Computed values

(22-43)[1-100] symmetric tilt grain boundary in hcp Ti / r2SCAN (remark: r2SCAN puts another bulk phase lower; the boundary is a wide layer) / radius of the largest empty sphere, measured to the nearest atom center: 2.10 angstrom
interstitial hydrogen in amorphous In2O3, charge +1, as a hydroxyl whose O is bonded to In at 2.14 Å, In at 2.25 Å, with the next O 1.84 Å from H / r2SCAN (remark: a learned potential made the glass; this method's wavenumbers just missed their lab check) / O-H stretching vibration wavenumber without anharmonic correction: 3260 cm⁻¹ / length of the O–H bond: 0.989 angstrom / H Bader charge: 0.61 e
dissociative attachment of a free electron to GaCl3(AsH3) (gas phase, products GaCl2(AsH3)⁻ and Cl) / CCSD(T)//ωB97X-D3(BJ) (remark: not checked against measurements) / thermochemical threshold at 0 K: 1.45 eV
Ru(0001), with a full layer of H in fcc hollows, reaction SiMe3(NMe2) → C5H14NSi* + H* (by C-H scission; SiMe3(NMe2) = (dimethylamino)trimethylsilane), 1.01 nm² cell / RPBE//r2SCAN+rVV10 (remark: r2SCAN+rVV10 missed its lab check on barriers; a structure isn't fully relaxed; the saddle may be that of another motion) / activation energy E_a referenced to the adsorbed state: 1.47 eV / apparent barrier (transition state vs. separated reactants): 1.88 eV
amorphous InGaZnO4 (cooled at 3 K/ps), O atom (bonded to 3 Ga; 2.48 Å from the defect) at interstitial H (charge -1; as H on metal; nearest metals Zn at 1.6 Å, Ga at 2.0 Å, Zn at 2.2 Å, Zn at 2.8 Å and Ga at 2.9 Å) / LAK on r2SCAN geometries (remark: such values missed their lab check; a learned potential made the glass; usually not the lowest form at this charge) / ¹⁷O quadrupole coupling C_Q (eQV_zz/h): 5.89 MHz
coincidence interface of Pnma NiSi(010) with two sheets of graphene, matched at 4:21 surface cells, rotated by 12.6°, graphene strained by 2.4% and 1% / r2SCAN+rVV10 (remark: an idealized interface; a lower structure may exist) / nearest-neighbor Ni-C distance across the interface: 3.10 angstrom / nearest-neighbor Si-C distance across the interface: 3.19 angstrom
a free-standing (001) film of 3 cation layers cut from rutile (P42/mnm) TiO2, bare, held to its symmetry / HSE06 on r2SCAN+rVV10 geometries (remark: not checked against measurements; keeps its phase only while its symmetry is held) / surface energy σ (mean of both faces): 2.2 J/m^2 / unsigned vacuum potential jump ΔV_vac between opposite faces: 0.00 eV
a Si dangling bond (backed by three Si) near the interface of Si2N2O on Si(001), 1.0 Å into the Si from interface 2, total charge 0, reaction: Si-H + HF → Si-F + H2 / HISS (remark: one path at one site in one model; the bonds that change differ from those named; not checked against measurements) / energy of the reaction's starting structure, taking the isolated uncharged passivated site plus HF in vacuum as zero: 0.64 eV / transition-state energy relative to the isolated neutral passivated site and gas-phase HF: 2.36 eV / energy of the final state with respect to the neutral passivated site alone and a free HF molecule: 0.10 eV / ΔE(∞), reactants and products each at infinite separation: -0.67 eV
gaseous Se(OEt)⁺, triplet, cation of: ethoxoselenium / B2GP-PLYP-D3(BJ)//ωB97X-D3(BJ) (remark: the singlet is spin-contaminated, so the true gap is probably about twice this) / singlet energy relative to the triplet (without ZPE): 0.29 eV
ferroelectric Pca21-phase Hf0.25Zr0.75O2 with uncompensated V_O (6.25% of O sites), stress-free, one quasi-random Zr24Hf8O60 cell / r2SCAN+rVV10 (remark: not checked against measurements) / mean static relative permittivity at constant strain: 24.5 / ε_∞ (mean): 6.03 / static dielectric tensor component ε_11 at fixed strain, with 1 along the long axis a: 21.3 / b-axis static k value at fixed strain: 25.8 / ε_cc(0) at fixed strain, c being the polar axis: 26.4
amorphous Al2O3 surface with an OH density of 7.2 nm⁻², (3-aminopropyl)triethoxysilane adsorbed, 1.11 nm² cell, gas at 10 Pa / transition-state theory on r2SCAN+rVV10 (remark: not checked against measurements; crowded by its periodic images; one patch of a glass that a learned potential made; the slab has a lower form) / log10 θ_mol,eq (fractional, non-reactive) at 250 °C: 0.0
H_i in a-In-Ga-Zn-O (In:Ga:Zn = 2:1:2), 161-atom sample no. 1 / r2SCAN (remark: a learned potential made the glass; not checked against measurements) / mean energy over all O sites relative to the most stable form found, charge +1: 0.82 eV / σ_E over all O sites, q = +1: 0.36 eV
elementary step CH3N(CH)CCH2* → CH3N(CH)CCH* + H* at the Al/Co-terminated (110) surface of CoAl / rev-vdW-DF2 (remark: this method missed its lab check) / intrinsic activation energy of the surface step, from the adsorbed reactant: 0.31 eV
4H-silicon carbide, hydrogen–hydrogen complex (H(i)–H(i)), in its lowest form at each charge / DD-r2SCAN (remark: the pair may not be bound; not checked against measurements) / ε(0/2+) − E_v: 0.93 eV / ∂(ε(+2/0) − E_VBM)/∂P: -5 meV/GPa / pressure coefficient of E_C − ε(+2/0): 8 meV/GPa
the aqueous cleavage of the Si-O bond of Si(OH)3-OCH3 (a cluster model of deposited SiO2) by HF, 3 further explicit waters, etchant at 1 mol/L, associative path / PBE0-D3(BJ)/SMD//B3LYP-D4 (remark: this method missed its lab check) / ΔG‡ at 25 °C (maximum rise in G from the reactants or any prior minimum): 65.4 kJ/mol / common logarithm of the transition-state theory (TST) rate per bond per second in 1 molar etchant at 25 °C: 1.3
amorphous 1:3:2 indium-gallium-zinc oxide, Ga atom (bonded to 4 O at 1.80 to 1.89 Å), defect-free, quenched sample 3 / r2SCAN (remark: such values missed their lab check; a learned potential made the glass) / ⁷¹Ga NMR quadrupolar coupling parameter C_Q: 22.1 MHz / EFG asymmetry parameter η: 0.49
(101)-oriented α-cristobalite SiO2 with 4.9 single surface silanol groups per square nanometer, etch step (*O)3Si(SH) + HCl(g) → (*O)2SiCl(SH) + *OH (HCl breaking the Si-O back bond), 1.63 nm² cell / HSE06-D3(BJ)//r2SCAN+rVV10 with a ωB97M-V cluster correction (remark: r2SCAN+rVV10 missed its lab check on barriers) / forward barrier from the adsorbed state: 1.83 eV / E(TS) − E(separated reactants): 1.39 eV / reverse activation energy: 0.43 eV
cubic tantalum (Ta) in Im-3m, self-supporting film (orientation (110), thickness 2.34 nm), 10 atomic layers, 300 K, current along [1-1-1] / r2SCAN (remark: not checked against measurements) / width-normalized ballistic conductance at ΔE_F = -0.2 eV: 45.4 G₀/nm / width-normalized ballistic conductance at ΔE_F = -0.1 eV: 43.5 G₀/nm / width-normalized ballistic conductance at ΔE_F = +0.1 eV: 39.3 G₀/nm / width-normalized ballistic conductance at ΔE_F = +0.2 eV: 37.2 G₀/nm
reaction Al(CH3CH(CH2)CH3)(N(CH3)2)* → Al(N(CH3)2)* + CH3CH(CH2)CH3* on Al-terminated γ-TiAl(110) / RPBE//rev-vdW-DF2 / intrinsic activation energy of the surface step, from the adsorbed reactant: 0.84 eV
diamond cubic silicon, tin–silicon complex (Sn(Si)–Si(i)), charge +1, spin 1/2, about Cs symmetry, nucleus: Si with 4 Si at 2.35 to 2.44 Å and 1 Sn at 2.68 Å, 2.43 Å from the atom with the most spin, mean of 2 alike / HSE06 (remark: this charge is never the stable one; the isotropic part lacks core polarization) / Si-29 contact hyperfine constant: -38.2 MHz / anisotropic ²⁹Si hyperfine constant b (A∥ = a + 2b): -3.31 MHz
N on S's site beside a vacancy of S in the same plane in free-standing monolayer 2H-MoS2 / r2SCAN+rVV10 (remark: not checked against measurements) / pairing energy for neutral pair from neutral constituents (positive if bound): 0.10 eV
I2_ad → 2 I_ad on Co(0001) / harmonic transition-state theory on rev-vdW-DF2 (remark: this method missed its lab check on barriers; no saddle, as the path falls straight to the products; a reactant or product has no intact minimum) / log10(k_rev/s⁻¹) at 300 °C, per site at unit coverages: -12.2
Co-for-S substitution in a freestanding 2H-phase WS2 monolayer / r2SCAN+rVV10 with spin–orbit coupling (remark: such values missed their lab check) / ε(0/+) − E_v: 0.20 eV / E_c − ε(0/+): 1.51 eV / ε(+1/0) − E_vac: -5.52 eV / ε(-/0) − E_v: 1.65 eV / E_c − ε(-/0): 0.06 eV / ε(0/-1) − E_vac: -4.07 eV
amorphous HfO2 surface with an OH density of 6.7 nm⁻², reaction O-H* + HfI4 → O-HfI3* + HI at a full inhibitor layer of bis(dimethylamino)dimethylsilane (bound by SiMe2(NMe2)2 + H* → SiC4H12N* + C2H7N; 1.7 per nm²), less one molecule per cell,, 1.19 nm² cell / r2SCAN+rVV10 (remark: not checked against measurements; one patch of a glass that a learned potential made; other bonds change too) / reaction energy to the adsorbed products, relative to the separated reactants: -2.19 eV / overall energy change of reaction from isolated reactants to isolated products: -1.63 eV